Computed values

crystal	system	method	remark	result
the reaction SiO* → O* + Si* on Al/Co-terminated CoAl(110)	-	RPBE//rev-vdW-DF2	not checked against measurements	ΔE$_{r}$ (each adsorbed species calculated separately) -0.02 eV
an O vacancy near the interface of amorphous SiO2 on amorphous InGaZnO4 (model 2)	1.7 Å into the amorphous SiO2 from interface 1, at a site bonded to 2 Si, Fermi level at the VBM of amorphous InGaZnO4, against O2 molecules	HSE06	one site in one model; includes a wider rearrangement of the stack; not converged with the cell's size; not checked against measurements	defect formation energy in charge state +2 1.31 eV
the reaction MoO2F2* + SiH3* → MoO2F* + SiH3F* on Mo(110)	-	rev-vdW-DF2	this method missed its lab check; only an estimate, as no saddle converged	E$_{act}$ vs. separately adsorbed reactants 0.54 eV
lanthanum-doped monoclinic Hf$_{0.5}$Zr$_{0.5}$O$_{2}$, S.G. P21/c, 6.25% cation-site doping, O-site vacancies 1.56% compensating and 1.56% uncompensated	0 GPa, Hf$_{15}$Zr$_{15}$La$_{2}$O$_{62}$ quasirandom supercell, single configuration	r2SCAN+rVV10	-	effective coordination number of oxygen 3.4; d$_{mean}$(O), bond length 2.139 angstrom